{"compound": "TiMgN₂", "space_group": "R3̄m", "method": "HSE06 with spin-orbit coupling where it matters, over all directions", "mean electron effective mass [m_e]": 0.45}
{"compound": "InBi₃O₆", "space_group": "Cmc2₁", "method": "HSE06 with spin-orbit coupling where it matters, over all directions", "mean electron effective mass [m_e]": 0.71}
{"compound": "MnPrO₄", "space_group": "P2₁/c", "method": "r2SCAN+rVV10", "mean electron effective mass [m_e]": 3.98}
{"compound": "MoIn₂O₆", "space_group": "P4₂/mnm", "method": "HSE06 with spin-orbit coupling where it matters, over all directions", "mean electron effective mass [m_e]": 0.67}
{"compound": "PrCsS₂", "space_group": "R3̄m", "method": "r2SCAN, without spin-orbit coupling, over all directions", "mean electron effective mass [m_e]": 0.53}
{"compound": "AlCuP₂S₆", "space_group": "P2₁/c", "method": "r2SCAN, without spin-orbit coupling, over all directions", "mean electron effective mass [m_e]": 0.49}
{"compound": "zinc iodate (Zn(IO₃)₂)", "space_group": "P2₁", "method": "HSE06 with spin-orbit coupling where it matters, over all directions", "mean electron effective mass [m_e]": 2.07}